Simulation summary

At the r2SCAN level, an O vacancy with one H 4.1 Å away (charge 0; as H on metal; the missing O was bonded to 2 In and 1 Zn; the metals nearest to the vacant site are In at 1.8 Å, In at 1.9 Å, Zn at 2.2 Å, Zn at 2.5 Å and In at 3.5 Å) in low-density a-InGaZnO4 (ρ = 5.24 g/cm³) (remark: not checked against measurements; a learned potential made the glass; this form is never the stable one in HSE06) shows an overall ESR hyperfine broadening from In, Ga and H nuclei (standard deviation σ) of 284.3 mT, a standard deviation of the full EPR spectrum due to In, Ga and H hyperfine splittings excluding the largest-contributing nucleus of 65.1 mT and a spin delocalization (participation ratio, fraction of the ~170-atom cell) of 0.055.
At the r2SCAN level, an O vacancy holding one H (charge 0; as H on metal; the missing O was bonded to 1 In, 2 Ga and 1 Zn; nearest metals Ga at 1.9 Å, Zn at 2.1 Å, Ga at 2.5 Å, In at 2.7 Å and Ga at 3.3 Å) in amorphous In-Ga-Zn oxide (In:Ga:Zn = 2:3:1) (remark: not checked against measurements; a learned potential made the glass; it may ionize in a larger cell; this form is never the stable one in HSE06) shows an overall ESR hyperfine broadening from In, Ga and H nuclei (standard deviation σ) of 79.7 mT, a standard deviation of the full EPR spectrum due to In, Ga and H hyperfine splittings excluding the largest-contributing nucleus of 52.3 mT and a spin delocalization (participation ratio, fraction of the ~170-atom cell) of 0.057.